Computed values

SnSiO4 (Cmmm), +1% biaxial strain in the (001) plane | PBE+D3 | lowest zone-centre optic mode frequency (negative when imaginary): 131.3 cm-1
TiMoN2 (P-6m2), at 3 GPa | PBEsol | lowest zone-centre optic mode frequency (negative when imaginary): 250.3 cm-1
ordered In₀.₂₅Al₀.₇₅N (P3m1) | PBE | lowest zone-centre optic mode frequency (negative when imaginary): 93.87 cm-1 | mean high-frequency relative permittivity: 5.393
LuYTa₂O₈ (C2) | r²SCAN | lowest zone-centre optic mode frequency (negative when imaginary): 107.5 cm-1